First-principles data

| crystal | method | largest long-lived d-shell local moment in the paramagnetic state [Bohr magnetons] | instantaneous d-shell moment (maximum over sites) [Bohr magnetons] | m*/m_band |
|---|---|---|---|---|
| delafossite PdCoO2 | PBEsol+DMFT | 0.060 | 1.032 | 1.227 |